Simulation summary

| formula | symmetry | theory | result |
|---|---|---|---|
| Hf₃CoPd₂Zn₃ | P6̄2m | r2SCAN | interband ε2 (3 eV) 19; interband ε2 (5 eV) 9.3 |
| NbCoGa | P6̄2m | r2SCAN | interband ε2 (0.5 eV) 17; interband ε2 (0.75 eV) 22; interband ε2 (1 eV) 22; interband ε2 (1.25 eV) 33; interband ε2 (1.5 eV) 33; interband ε2 (2 eV) 32 |